First-principles data

| Compound | Space group | Functional | Width of the hyperbolic frequency range [eV] | ⟨ε2^inter⟩ (800–2500 nm) |
|---|---|---|---|---|
| Sc5Ag4Ga | P4/mmm | r2SCAN | 0.00 | 22 |
| Ni3BAs | C2/m | r2SCAN | 0.00 | 43 |
| Th2Co | C2/m | r2SCAN | 0.00 | 66 |
| CuSn2 | I4/mcm | r2SCAN | 0.00 | 83 |